Computed values

Nb3Te4 [P63/m]
functional: DFT (PBEsol)
density: 7.41 g/cm³
energy above competing phases: -37 meV/atom
states at Fermi level: 0.52 per eV per atom